Simulation summary

- MnAl2Ga [P42/mnm]: GGA-PBEsol (remark: doubtful) ΔH_mix relative to MnGa3 (P42/mnm) and MnAl3 (P42/mnm) -23.99 meV/atom